## (10-10) F3LiNa2 surface [P-3m1], 11.0 Å film
PET-MAD-S 1.6+D3(BJ) (machine-learned potential) results
E_surf: 1.08 J m-2

## MgO (magnesium oxide), (110) surface plane, 9.0 Å film
r2SCAN+rVV10 results
conduction band minimum below the vacuum level: 2.40 eV
experimental value: MgO (rocksalt, Fm-3m): electron affinity = 0.85 eV (300 K)

## HfSeTe [P3m1], 2D sheet, 3 layers
PBE results
remark: doubtful: it includes the strain energy of another functional's geometry
energy of cleavage: -0.06 J m-2

## BBe2F2KO3 [R32], neutral beryllium vacancy, 36-atom cell
PBE results
total spin magnetic moment of the cell: 2 μB
maximum local spin moment: 0.333 μB

## HfC (hafnium carbide) [P63mc], (10-10) surface plane, 9.8 Å film
PBE results
ionization potential: 3.39 eV

## LiBC (lithium borocarbide) [P63/mmc], (11-20) surface plane, 6.9 Å film
PBEsol results
calculated energy band gap: 1.03 eV

## HfNbS4 [P-3m1], neutral hafnium antisite on the niobium site, 24-atom cell, from the pure elements
PET-OMat-S (machine-learned potential) results
remark: doubtful: it includes the strain energy of another functional's geometry
E_form: -1.68 eV

## SSeTa [P63mc]
optB86b-vdW results
density of states within about 0.2 eV of the Fermi energy: 0.760 states/eV per atom